Calculated properties

r²SCAN predicts that ordinary-density a-SiO2 from a bond-switching model, with one extra Al atom (total cell charge 0, mean over cells of the lowest-energy site) (remark: this method missed its lab check; the glass is a bond-switching model) has a NN distance around Al of 1.71 Å.
r²SCAN gives Al substituting for Ga at a mixed (a+c) threading dislocation in GaN (gallium mononitride) (P63mc) (Burgers vector b = 1/3⟨11-23⟩, ξ ∥ [0001], glide plane (1-100), most stable core structure found, defect spacing of 10.4 Å along the dislocation line) a distance between Al and its closest neighboring atom at the core, charge 0 of 1.82 Å, a Löwdin charge on Al at the dislocation core in charge state 0 of 1.10 e, a distance r from the core center, most stable site, charge state 0 of 5.5 Å and a Voronoi excess volume, before segregation, of its most favourable core site at charge 0 of -7.8 %.
r²SCAN gives aluminum interstitial in amorphous HfO2 (total cell charge +1, mean over cells of the lowest-energy site) (remark: this method missed its lab check; a learned potential made the glass; charge or spin leaves the guest in some cells) a NN distance around Al of 1.81 Å.
r²SCAN predicts that an extra Al atom in amorphous Sc2O3 (charge +3, mean over cells' lowest sites) (remark: this method missed its lab check; a learned potential made the glass) has a NN distance around Al of 1.75 Å.
r²SCAN predicts that an extra Al atom in organosilicate glass (SiCOH), CH2 bridge fraction 25% (total cell charge 0, mean over cells of the lowest-energy site) (remark: this method missed its lab check; the glass is a bond-switching model) has a NN distance around Al of 1.61 Å.
GGA-PBEsol predicts that Al on W's site at the 1/2⟨111⟩ edge dislocation in W (Im-3m) (Burgers vector 1/2⟨111⟩, line along ⟨112⟩, glide plane (110), one defect per 7.7 Å of line) has a shortest interatomic distance to Al in the bulk crystal of 2.75 Å and a net charge on the aluminum atom from Löwdin population analysis, in the bulk of -0.58 e.
r²SCAN gives the Al interstitial defect in hydrogenated a-C with 36 at.% H (total cell charge +1, mean over cells of the lowest-energy site) (remark: this method missed its lab check; the glass is a bond-switching model; charge or spin leaves the guest in some cells) a NN distance around Al of 2.12 Å.
r²SCAN predicts that aluminum interstitial in amorphous Al3O3N (total cell charge +3, mean over cells of the lowest-energy site) (remark: this method missed its lab check; a learned potential made the glass) has a NN distance around Al of 1.75 Å.
r²SCAN gives Al substituting for Si at the 30° Si-core basal Shockley partial in SiC (carborundum) (P63mc) (4H polytype, Burgers vector 1/3⟨1-100⟩, line along ⟨11-20⟩, glide plane (0001), core structure: glide set, with its core atoms paired along the line, one defect per 12.3 Å of line) a distance between Al and its closest neighboring atom at the core, charge -1 of 1.99 Å, a Löwdin charge on Al at the dislocation core in charge state -1 of 0.85 e, a distance r from the core center, most stable site, charge state -1 of 2.7 Å and a Voronoi excess volume, before segregation, of its most favourable core site at charge -1 of 4.3 %.
r²SCAN predicts that an extra Al atom in amorphous ZnSnO3 (charge +3, mean over cells' lowest sites) (remark: this method missed its lab check; a learned potential made the glass) has a NN distance around Al of 1.78 Å.
r²SCAN gives an extra aluminum atom in amorphous SiOₓ where x = 1.5 (total cell charge 0, mean over cells of the lowest-energy site) (remark: this method missed its lab check; the glass is a bond-switching model) a NN distance around Al of 1.71 Å.
r²SCAN predicts that aluminum interstitial in amorphous In2O3 (total cell charge +3, mean over cells of the lowest-energy site) (remark: this method missed its lab check; a learned potential made the glass) has a NN distance around Al of 1.79 Å.
r²SCAN predicts that aluminum impurity on a silicon site at a pure-edge Lomer dislocation in Si (elemental silicon) (Fd-3m) (Burgers vector 1/2⟨110⟩, line along ⟨110⟩, glide plane (001), core structure: 5/7 ring, one defect per 15.4 Å of line) (remark: the crystal between the cell's cores is strongly sheared) has a distance between Al and its closest neighboring atom at the core, charge -1 of 2.48 Å, a Löwdin charge on Al at the dislocation core in charge state -1 of 0.06 e, a distance r from the core center, most stable site, charge state -1 of 3.0 Å and a Voronoi excess volume, before segregation, of its most favourable core site at charge -1 of 20.7 %.
r²SCAN predicts that aluminum interstitial in amorphous La2Si2O7 (total cell charge +3, mean over cells of the lowest-energy site) (remark: this method missed its lab check; a learned potential made the glass) has a NN distance around Al of 1.73 Å.
GGA-PBEsol gives Al solute substituting for Cu at the edge dislocation with Burgers vector 1/2⟨110⟩ in Cu (copper) (Fm-3m) (b = 1/2⟨110⟩, ξ ∥ ⟨112⟩, (111) glide plane, defect repeated periodically every 8.7 Å along the line) a nearest-neighbor distance of Al at the dislocation core of 2.46 Å, a Löwdin atomic charge of Al at the dislocation core of -1.26 e, a distance of the lowest-energy site from the dislocation core centre of 3.0 Å and a Voronoi excess volume of its most favourable core site before segregation of 5.2 %.
r²SCAN predicts that Al on Ru's site at the I2 stacking fault on (0001) in Ru (P63/mmc) has a shortest interatomic distance from Al at the site adjacent to the fault plane (closest site) of 2.706 Å, a Bader charge on Al in the bulk-like region far from the fault of 2.05 e, a distance between Al and its closest neighboring atom, far from the fault of 2.663 Å and a relaxation volume at a bulk-like site far from the fault plane of 0.7 Å^3.
r²SCAN gives aluminum interstitial in amorphous TiSi2O6 (total cell charge +3, mean over cells of the lowest-energy site) (remark: this method missed its lab check; a learned potential made the glass) a NN distance around Al of 1.74 Å.
GGA-PBEsol predicts that Mo-site Al impurity at the screw dislocation (b = 1/2⟨111⟩) in Mo (molybdenum) (Im-3m) (b = 1/2⟨111⟩, line direction ⟨111⟩, defect spacing of 8.1 Å along the line) has a nearest-neighbor distance of Al at the dislocation core of 2.64 Å, a Löwdin atomic charge of Al at the dislocation core of -0.63 e, a distance of the lowest-energy site from the dislocation core centre of 1.6 Å and a Voronoi excess volume of its most favourable core site before segregation of 3.3 %.